Computed values

## pristine p(2×2)-reconstructed Si(100) with buckled dimers, Si atom (in C3H9Si; bonded to 3 C, and to Si of the surface) of the adsorbed product of the step SiMe3Cl → SiMe3* + Cl*, surface coverage 0.85 nm⁻²
HSE06 ΔSCF on r²SCAN+rVV10 geometries results
remark: not checked against measurements; the product may have lower forms
Si 2p3/2 photoelectron line shift in binding energy, with Si coordinated to 3 C and one Cl in TMCS vapor set to zero: -2.12 eV

## hydroxylated hexagonal La₂O₃(0001) (10.0 OH/nm²), Si atom (in C3H9Si; bonded to 3 C, and to O of the surface) of the adsorbed product of the step O-H* + SiMe3(NMe2) → O-SiMe3* + HNMe2, surface coverage 0.83 nm⁻²
r²SCAN ΔSCF on r²SCAN+rVV10 geometries results
remark: not checked against measurements; one of several forms of this termination; the surface is metastable, as it has a lower form; the product may have lower forms; a little less sure, as it converged slowly
Si 2p3/2 core-level shift relative to Si bonded to N and 3 C in gas-phase SiMe3(NMe2): -1.35 eV
final-state (screening) part of the Si 2p3/2 shift (relative to Si bonded to N and 3 C in gaseous SiMe3(NMe2)): -0.92 eV

## bare RuAl(110) surface, Si atom (bonded to 2 F, and to 2 Ru of the surface) of intact adsorbed SiF2, surface coverage 1.00 nm⁻²
RPBE ΔSCF on r²SCAN+rVV10 geometries results
remark: not checked against measurements
Si 2p3/2 chemical shift from silicon bonded to 2 F in the free SiF₂ molecule, vacuum-referenced by adding the adsorbate-free surface's work function: -5.14 eV

## α-cristobalite SiO₂(101) slab with single (Q3) silanols at a coverage of 4.9 nm⁻², Si atom (in C3H9OSi; bonded to O and 2 C, and to O of the surface) of the adsorbed product of the step O-SiMe3* + H2O2 → O-SiMe2(OMe)* + H2O (earlier: SiMe3(NMe2) binds at O-H and loses NMe2 as HNMe2), surface coverage 0.61 nm⁻²
PBEsol ΔSCF on r²SCAN+rVV10 geometries results
remark: not checked against measurements; the product may have lower forms
Si 2p3/2 core-level shift relative to Si bonded to N and 3 C in gas-phase SiMe3(NMe2): 1.36 eV

## Mo(110), with half a layer of O in threefold hollows (2×1), Si atom (in Cl4Si2; bonded to 2 Cl and Si, and to O of the surface; one of 2 alike) of reacted Si2Cl6 (split into Cl4Si2 (on O) and 2 × Cl (on Mo)), coverage 0.89 per nm²
PBEsol ΔSCF on r²SCAN+rVV10 geometries results
remark: not checked against measurements; other products may be lower
Si 2p3/2 binding energy shift with respect to Si bound to 3 Cl and another Si in gaseous Si₂Cl₆ (adsorbate-free surface's work function added): -1.47 eV

## adsorbate-free Ru (0001) facet, Si atom (in C5H16NSi2; bonded to N and 2 C, and to Ru of the surface) of reacted SiMe3(NHSiMe3) (split into C5H16NSi2 (on Ru) and CH3 (on Ru)), surface coverage 0.99 nm⁻²
r²SCAN ΔSCF on r²SCAN+rVV10 geometries results
remark: not checked against measurements; other products may be lower
core-level Si 2p3/2 binding-energy shift (relative to Si bonded to N and 3 C in gaseous SiMe3(NHSiMe3), after adding the adsorbate-free surface's work function): -0.73 eV
initial-state part of the Si 2p3/2 shift (relative to Si bonded to N and 3 C in gaseous SiMe3(NHSiMe3), after adding the adsorbate-free surface's work function): 1.87 eV
final-state (screening) part of the Si 2p3/2 shift (relative to Si bonded to N and 3 C in gaseous SiMe3(NHSiMe3), after adding the adsorbate-free surface's work function): -2.60 eV

## a-Al₂O₃ (7.2 OH/nm²), Si atom (bonded to H and 3 N) of intact adsorbed SiH(NMe2)3, surface coverage 0.90 nm⁻²
HSE06 ΔSCF on r²SCAN+rVV10 geometries results
remark: not checked against measurements; one small patch, and a learned potential made the glass; the surface is metastable, as it has a lower form
core-level Si 2p3/2 binding-energy shift (relative to Si bonded to H and 3 N in gaseous SiH(NMe2)3): 0.93 eV

## adsorbate-free Cu (111) facet, Si atom (in C2H6Si; bonded to 2 C, and to 3 Cu of the surface) of the adsorbed product of the step SiMe3* → SiMe2* + Me* (earlier: SiMe3(NMe2) dissociates at its bond to NMe2), surface coverage 1.14 nm⁻²
PBEsol ΔSCF on r²SCAN+rVV10 geometries results
remark: not checked against measurements; the product may have lower forms
core-level Si 2p3/2 binding-energy shift (relative to Si bonded to N and 3 C in gaseous SiMe3(NMe2), after adding the adsorbate-free surface's work function): -1.57 eV

## a-InGaZnO₄ (6.9 OH/nm²), Si atom (in Cl2HSi; bonded to H and 2 Cl, and to O of the surface) of reacted SiHCl3 (split into Cl2HSi (on O) and Cl (on Ga)), surface coverage 0.86 nm⁻²
r²SCAN ΔSCF on r²SCAN+rVV10 geometries results
remark: not checked against measurements; one small patch, and a learned potential made the glass; the surface is metastable, as it has a lower form; other products may be lower
Si 2p3/2 XPS peak shift on the binding-energy scale (zero at Si bonded to H and 3 Cl in gas-phase SiHCl₃): -1.64 eV
initial-state part of the Si 2p3/2 shift (relative to Si bonded to H and 3 Cl in gaseous SiHCl3): -0.64 eV
final-state (screening) part of the Si 2p3/2 shift (relative to Si bonded to H and 3 Cl in gaseous SiHCl3): -1.00 eV

## fluorinated m-HfO₂(1̄11) slab with 18.3 F atoms per nm² of surface, Si atom (bonded to 2 N and 2 C) of intact adsorbed SiMe2(NMe2)2, surface coverage 0.76 nm⁻²
HSE06 ΔSCF on r²SCAN+rVV10 geometries results
remark: not checked against measurements; the surface is metastable, as it has a lower form; a bond of the surface opens
Si 2p3/2 BE shift vs. Si bonded to 2 N and 2 C in Me2Si(NMe2)2(g): 3.08 eV

## β-Si₃N₄(0001) slab terminated by 6.0 NH₂ and 6.0 NH per square nanometer of surface, Si atom (in SiH2; bonded to 2 H, and to 2 N of the surface) of the adsorbed product of the step N-H* + N-SiH3* → (N)2SiH2* + H2 (earlier: SiH3(NiPr2) binds at N-H and loses NiPr2 as HNiPr2), surface coverage 0.67 nm⁻²
r²SCAN ΔSCF on r²SCAN+rVV10 geometries results
remark: not checked against measurements; the product may have lower forms
Si 2p3/2 binding energy shift relative to Si bonded to 3 H and N in gas-phase SiH₃(NiPr₂): -1.72 eV
initial-state part of the Si 2p3/2 shift (relative to Si bonded to 3 H and N in gaseous SiH3(NiPr2)): -0.46 eV
final-state (screening) part of the Si 2p3/2 shift (relative to Si bonded to 3 H and N in gaseous SiH3(NiPr2)): -1.26 eV

## bare MgO(100) surface, Si atom (bonded to 3 Cl and Si, and to O of the surface) of intact adsorbed Si2Cl6, surface coverage 0.71 nm⁻²
r²SCAN ΔSCF on r²SCAN+rVV10 geometries results
remark: not checked against measurements; a bond of the surface opens
chemical shift ΔEb of the silicon 2p3/2 binding energy relative to silicon bonded to 3 chlorine atoms and to silicon in Si₂Cl₆ vapour: -2.03 eV
Si 2p3/2 chemical shift in the initial-state approximation, referenced to silicon bonded to 3 Cl and one Si in the free Si₂Cl₆ molecule: -1.03 eV
Si 2p3/2 final-state shift vs. Si with 3 Cl and one Si as nearest neighbors in Si₂Cl₆ vapor: -1.00 eV

## adsorbate-free Co (0001) facet, Si atom (in H4Si2; bonded to 2 H and Si, and to 3 Co of the surface; one of 2 alike) of reacted Si2H6 (split into H4Si2 (on Co) and 2 × H (on Co)), surface coverage 1.19 nm⁻²
RPBE ΔSCF on r²SCAN+rVV10 geometries results
remark: not checked against measurements; other products may be lower
Si 2p3/2 binding energy shift with respect to Si bound to 3 H and another Si in gaseous Si₂H₆ (adsorbate-free surface's work function added): -2.36 eV

## bare, unpassivated NiSi(010) (space group No. 62, Pnma setting, b shortest), Si atom (bonded to 3 C and N) of intact adsorbed SiMe3(NMe2), surface coverage 0.89 nm⁻²
r²SCAN ΔSCF on r²SCAN+rVV10 geometries results
remark: not checked against measurements; the thin slab distorts; the surface is metastable, as it has a lower form; the hole is probably overscreened in this small cell
core-level Si 2p3/2 binding-energy shift (relative to Si bonded to N and 3 C in gaseous SiMe3(NMe2), after adding the adsorbate-free surface's work function): 0.63 eV
final-state (screening) part of the Si 2p3/2 shift (relative to Si bonded to N and 3 C in gaseous SiMe3(NMe2), after adding the adsorbate-free surface's work function): -1.70 eV

## clean monoclinic ZrO₂(1̄11) surface, Si atom (in SiH3; bonded to 3 H, and to O of the surface) of reacted SiH4 (split into SiH3 (on O) and H (on Zr)), surface coverage 0.75 nm⁻²
r²SCAN ΔSCF on r²SCAN+rVV10 geometries results
remark: not checked against measurements; other products may be lower
Si 2p3/2 chemical shift referenced to the silicon atom bonded to 4 H in the free SiH₄ molecule: -1.39 eV
Si 2p3/2 BE shift, initial-state part (reference: Si bonded to 4 H in gas-phase SiH₄): 0.14 eV
Si 2p3/2 final-state shift (screening part only) vs. Si bonded to 4 H in SiH₄(g): -1.53 eV

## bare TiN(100) surface, Si atom (bonded to 3 Cl, and to N of the surface) of intact adsorbed Si2Cl6, surface coverage 0.86 nm⁻²
r²SCAN ΔSCF on r²SCAN+rVV10 geometries results
remark: not checked against measurements; partly dissociated, with a bond stretched by over 18%
Si 2p3/2 binding energy shift with respect to Si bound to 3 Cl and another Si in gaseous Si₂Cl₆ (adsorbate-free surface's work function added): -5.61 eV
Si 2p3/2 XPS shift, initial-state part (ref. Si bonded to 3 Cl and 1 Si in Si₂Cl₆ gas, Φ of adsorbate-free surface added): -3.13 eV
final-state relaxation component of the Si 2p3/2 chemical shift referenced to Si bonded to 3 Cl and Si in the free Si₂Cl₆ molecule after adding the work function of the surface without the adsorbate: -2.48 eV

## adsorbate-free W (110) facet, Si atom (in SiH2; bonded to 2 H, and to 3 W of the surface) of the adsorbed product of the step SiH4 → SiH3* + H*, surface coverage 0.88 nm⁻²
RPBE ΔSCF on r²SCAN+rVV10 geometries results
remark: not checked against measurements; the product may have lower forms
Si 2p3/2 chemical shift from silicon bonded to 4 H in the free SiH₄ molecule, vacuum-referenced by adding the adsorbate-free surface's work function: -2.70 eV

## AlN(0001) with NH₂ (θ = 3/4) and NH₃ (θ = 1/4) coadsorbed on separate top-layer Al atoms, Si atom (in Cl5Si2; bonded to 2 Cl and Si, and to N of the surface) of reacted Si2Cl6 (split into Cl5H2NSi2 (with NH2 from the slab, with no bond to the surface) and Cl (on Al)), surface coverage 1.00 nm⁻²
PBEsol ΔSCF on r²SCAN+rVV10 geometries results
remark: not checked against measurements; the slab has an unscreened polarization field; other products may be lower
chemical shift ΔEb of the silicon 2p3/2 binding energy relative to silicon bonded to 3 chlorine atoms and to silicon in Si₂Cl₆ vapour: -2.45 eV

## adsorbate-free Rh (111) facet, Si atom (bonded to 3 C and Cl) of intact adsorbed SiMe3Cl, surface coverage 1.01 nm⁻²
r²SCAN ΔSCF on r²SCAN+rVV10 geometries results
remark: not checked against measurements; at best metastable, as a reacted form is lower
Si 2p3/2 core-level shift relative to Si bonded to 3 C and Cl in gas-phase SiMe3Cl (adsorbate-free surface's work function added): -0.54 eV
initial-state part of the Si 2p3/2 shift (relative to Si bonded to 3 C and Cl in gaseous SiMe3Cl, after adding the adsorbate-free surface's work function): 1.33 eV
final-state (screening) part of the Si 2p3/2 shift (relative to Si bonded to 3 C and Cl in gaseous SiMe3Cl, after adding the adsorbate-free surface's work function): -1.87 eV